intermetallic Ni2MnFe (P-6m2), 1/1 SL by GGA-PBEsol → density of states N(E) averaged over approximately EF ± 0.4 eV 1.387 states/eV per atom, electron spin polarization in an energy window around EF -6.98 %